First-principles data

reaction of HCl with In(OH)₂(H₂O)–AsH₂ (model compound for InAs) that cleaves the In–As linkage in aqueous solution, 3 additional explicit water molecules, 1 M preassociated etchant, incoming ligand binds to the metal first by LC-ωPBE-D3(BJ)/SMD//B3LYP-D4 (remark: this method missed its lab check; the metal has fewer neighbors than in many solids, so may react far more easily than its film; the metal may hold too few waters; ωB97M-V's barriers on metals are below measured ones) → Δ‡G at 25 °C (greatest increase from the reactants or any preceding local minimum) 86.3 kJ mol⁻¹, log₁₀(k_TST/s⁻¹) per bond (25 °C, [preassociated etchant] = 1 M) -2.3
the aqueous oxidation of the Si-Sb bond of SiH2(OH)-SbH2 (a cluster model of antimony-doped silicon) by H2O2, 3 further explicit waters, etchant at 1 mol/L, an alternative to the lowest path found, one-step oxidation by ωB97M-V/C-PCM//B3LYP-D4 (remark: this method missed its lab check) → Δ‡G at 25 °C (greatest increase from the reactants or any preceding local minimum) 103.0 kJ mol⁻¹
cleavage of the Ge-O bond in the Ge model cluster GeH(GeH₃)₂-OH by aqueous HCl, associative reaction path, 1 M etchant as a preformed complex, 3 added explicit waters by PBE0-D3(BJ)/SMD//B3LYP-D4 (remark: this method missed its lab check) → Δ‡G at 25 °C (greatest increase from the reactants or any preceding local minimum) 22.1 kJ mol⁻¹, log₁₀(k_TST/s⁻¹) per bond (25 °C, [preassociated etchant] = 1 M) 8.9
F⁻-induced Si–Ge bond scission in the SiGe model cluster Si(GeH₃)₃-GeH₃ in water, associative attack at 1 molar etchant, with 3 more water molecules included explicitly by PBE0-D3(BJ)/SMD//B3LYP-D4 (remark: this method missed its lab check; ωB97M-V's barriers for Ge and SiGe are far above those from measured etch rates) → Δ‡G at 25 °C (greatest increase from the reactants or any preceding local minimum) 119.5 kJ mol⁻¹, log10 of the per-bond transition state theory rate in s⁻¹ at 25 °C in 1 M etchant -8.1
aqueous Si–O cleavage reaction between NH₂OH (reacting at its O site) and Si(OH)₂F-OSiH₃ (a molecular model of SiO₂), 3 additional explicit H₂O, etchant at 1 mol L⁻¹, alternative pathway (associative) rather than the lowest found by r2SCAN-D4/SMD//B3LYP-D4 (remark: this method missed its lab check) → Δ‡G at 25 °C (greatest increase from the reactants or any preceding local minimum) 73.4 kJ mol⁻¹
the aqueous cleavage of the Al-O bond of AlF2(H2O)-OAl(OH)2(H2O) (a cluster model of Al2O3) by H2O2 (keeping its O-O bond), 3 further explicit waters, etchant at 1 mol/L, a path on which the metal first binds the new group by PBE0-D3(BJ)/SMD//B3LYP-D4 (remark: this method missed its lab check; the metal has fewer neighbors than in many solids, so may react far more easily than its film; the metal may hold too few waters; ωB97M-V's barriers on metals are below measured ones; forms with a further bridge, which can be much lower, were left out) → Δ‡G at 25 °C (greatest increase from the reactants or any preceding local minimum) 48.5 kJ mol⁻¹, log10 of the per-bond transition state theory rate in s⁻¹ at 25 °C in 1 M etchant 4.3
breaking of the Si–O bond in the SiO₂ model compound Si(OSiH₃)₂(OH)-OSiH₃ by ethanoic acid under aqueous conditions, associative attack at 1 molar etchant, with 3 more water molecules included explicitly by r2SCAN-D4/SMD//B3LYP-D4 (remark: this method missed its lab check) → Δ‡G at 25 °C (greatest increase from the reactants or any preceding local minimum) 78.2 kJ mol⁻¹, log10 of the per-bond transition state theory rate in s⁻¹ at 25 °C in 1 M etchant -0.9
the aqueous cleavage of the In-O bond of In(OH)2(H2O)-OGa(OH)2(H2O) (a cluster model of an oxide of In, Ga, Zn or Sn, such as IGZO or ITO) by HF, 3 further explicit waters, etchant at 1 mol/L, a path on which the metal first binds the new group by r2SCAN-D4/SMD//B3LYP-D4 (remark: this method missed its lab check; the metal has fewer neighbors than in many solids, so may react far more easily than its film; the metal may hold too few waters; ωB97M-V's barriers on metals are below measured ones; forms with a further bridge, which can be much lower, were left out) → Δ‡G at 25 °C (greatest increase from the reactants or any preceding local minimum) 38.4 kJ mol⁻¹, log10 of the per-bond transition state theory rate in s⁻¹ at 25 °C in 1 M etchant 6.1